DFT results

When orthorhombic KP4N7 (space group #62) is calculated with r2SCAN meta-GGA, the bulk modulus is 127 GPa. We ran the study of adsorption in BEEF-vdW (on RPBE's structures) on a (100) slab of tetragonal PdSbO4 (space group #109) (slab: large) and found that its spread of the adsorption energy of OH over BEEF-vdW's ensemble is 0.16 eV, its spread of the adsorption energy of OOH over BEEF-vdW's ensemble is 0.32 eV and its spread of the adsorption energy of OH less that of OOH over BEEF-vdW's ensemble is 0.22 eV. When tetragonal Mg2ZnBeTe4 (space group #82) is calculated with r2SCAN+rVV10, the hole mass in the heaviest direction is 0.73 mₑ, the holes' distance to the next band at their edge is 0.00 eV, the holes' least distance to the next band, among the states near their edge is 0.00 eV and the distance from the holes' edge to the other spin's is 0.00 eV. We ran r2SCAN meta-GGA on orthorhombic RhAuZn (space group #51) and found that its calculated band gap is 0.00 eV. We ran r2SCAN meta-GGA on rhombohedral AlCr3O6 (space group #148) and found that its largest atomic moment is 2.39 μB, its magnetisation is 0.00 T and its lead of parallel spins over the best other order is -6.5 meV per magnetic atom. We ran HSE06 hybrid DFT on orthorhombic Lu2YN3 (space group #71) and found that its calculated band gap is 0.94 eV. We ran HSE06 hybrid DFT on triclinic Ba2Th3O8 (space group #2) and found that its calculated band gap is 4.42 eV. When Y2Co2O7 (space group Fd-3m) is calculated with r2SCAN meta-GGA, the lead of parallel spins over the best other order is -9 meV per magnetic atom.